First-principles data

## ZrTiPd2Si2 (R3m, no. 160), +0.8% biaxial strain in the (11-20) plane
HSE06 hybrid DFT results
length of lattice vector a: 4.215 angstrom
cell length c: 20.80 angstrom
crystallographic density D_x: 6.400 g cm⁻³
mean NN distance: 2.531 angstrom
min. Si–1NN distance: 2.495 angstrom
largest Si–ligand distance in the first coordination shell: 3.008 angstrom

## Sn3PbTe4 (Pm-3m, no. 221), at 3 GPa
r2SCAN meta-GGA results
length of lattice vector a: 6.281 angstrom
crystallographic density D_x: 7.194 g cm⁻³
mean NN distance: 3.141 angstrom
min. Sn–1NN distance: 3.141 angstrom
largest Sn–ligand distance in the first coordination shell: 3.141 angstrom
volumetric change: -6.091 %

## CoPtAl2 (P21)
DFT (PBEsol) results
length of lattice vector a: 4.714 angstrom
cell length b: 4.750 angstrom
cell length c: 4.725 angstrom
crystallographic density D_x: 9.669 g cm⁻³
mean NN distance: 2.430 angstrom

## cubic Laves phase PuNi2
DFT (PBEsol) results
remark: doubtful
length of lattice vector a: 6.986 angstrom
crystallographic density D_x: 14.08 g cm⁻³
mean NN distance: 2.612 angstrom
measured: a = 7.14 Å (Cu2Mg type, in Pu-Ni-C alloys, little carbon solubility, X-ray powder diffraction), density = 13.1 g/cm³ (Cu2Mg type, X-ray)